At the PBEsol level, the band of the rock of SiH2 bonded to two Si (the lower in wavenumber of 2 such; one mode per cell) at the reacting site before the step H* + H* → H2(g) (with one atom from each of two neighbouring top atoms that aren't dimerised (SiH-H and SiH-H); each site atom also has an outer H) on Si(001)-(2×1):H surface (supercell cross-section 2.4 nm²) (remark: not checked against measurements; less sure, as it couples to atoms that were held; rough, from few k-points) shows an infrared intensity per cell, sum of the two in-plane polarizations of 18 km/mol.
At the rev-vdW-DF2 level, the band of the bend of OH bonded to Si (mixed with the rock of CH3 bonded to Si; Si-O stretch of OH bonded to Si; 2 modes per cell) on silylated α-cristobalite SiO2(101) (OSiMe3 coverage 2.4 nm⁻², OH coverage 2.4 nm⁻²) (supercell cross-section 1.6 nm²) (remark: not checked against measurements; one of several forms of this termination; less sure, as it couples to atoms that were held) shows an infrared intensity per cell for polarization perpendicular to the surface of 11 km/mol.